Calculated properties

LAK on r2SCAN geometries gives an O vacancy (charge +1; the missing O was bonded to 2 In, 1 Ga and 1 Zn; nearest metals Zn at 1.8 Å, In at 2.0 Å, Ga at 2.1 Å, In at 3.1 Å and Ga at 3.6 Å) in amorphous InGaZnO4 (cooled at 3 K/ps) (remark: not checked against measurements; a learned potential made the glass; it may ionize in a larger cell; this form is never the stable one in HSE06) a standard deviation σ of the entire In, Ga and H hyperfine pattern in ESR of 252.3 mT, a standard deviation of the full EPR spectrum due to In, Ga and H hyperfine splittings excluding the largest-contributing nucleus of 13.4 mT and a participation ratio P of the spin distribution (~170-atom cell, whole cell = 1) of 0.055.